Simulation summary

Compound	Space group	Theory	Result
Sr3Rh2Ge7	Cmmm	r2SCAN	⟨V_Bader⟩(Sr) 18.0 Å3; ⟨V_Bader⟩(Rh) 21.7 Å3; ⟨V_Bader⟩(Ge) 22.9 Å3
La4NiSn2	P21/m	r2SCAN	⟨V_Bader⟩(La) 27.8 Å3; ⟨V_Bader⟩(Ni) 22.7 Å3; ⟨V_Bader⟩(Sn) 43.0 Å3